Calculated properties

## A15 Mo$_3$Ge, tin-on-molybdenum substitution, 1 out of 24
HSE06 results
remark: doubtful: it includes the strain energy of another functional's geometry
ΔE$_{sub}$: 3.06 eV